Calculated properties

At the r²SCAN+rVV10 level, aminated monoclinic HfO2(001), with 3.8 bridging NH2 and 3.8 bridging OH per nm², after adsorbing 3.8 HF per nm² (1.05 nm² cell) (remark: a rebuilt layer, which a real surface needn't reach; the starting surface has a lower form) shows a highest occupied state of the slab relative to the vacuum level of -4.82 eV and a LUMO level of the slab relative to vacuum of -0.69 eV.
According to HSE06 on r²SCAN geometries, an O atom (bonded to 2 In, 1 Ga and 1 Zn; 3.90 Å from the defect) at an O vacancy (charge +2; the missing O was bonded to 2 In and 2 Ga; nearest metals Ga at 2.0 Å, Ga at 2.3 Å, In at 2.5 Å, In at 2.5 Å and Ga at 3.0 Å) in amorphous InGaZnO4 cooled from the melt at 3 K/ps (remark: such values missed their lab check; a learned potential made the glass) has a nuclear quadrupole coupling constant C_Q of ¹⁷O of -3.51 MHz.